Task: estimate the r²SCAN+rVV10 result for the reaction N-H* + Ru(acac)3 → N-Ru(acac)2* + Hacac (Ru(acac)3 = tris(acetylacetonato)ruthenium) on AlN(0001) with every outermost Al atom capped, 75% by NH2 and 25% by NH3 (surface cell area 1.00 nm²) (remark: not checked against measurements; the polar slab has an unscreened field).
Answer: reaction energy (from the separated reactants to the adsorbed products) 0.10 eV, reaction energy (from the separated reactants to the separated products) 0.64 eV and desorption energy of the gaseous product 0.53 eV

Task: estimate the DFT-r2SCAN result for a Zn atom (bonded to 4 O at 1.90 to 2.00 Å) in a-InGaZnO4 obtained at a quenching rate of 3 K ps⁻¹ (non-defective cell, melt-quench realization 3) (remark: such values missed their lab check; a learned potential made the glass).
Answer: quadrupole coupling C_Q of ⁶⁷Zn -18.3 MHz and field-gradient asymmetry η 0.54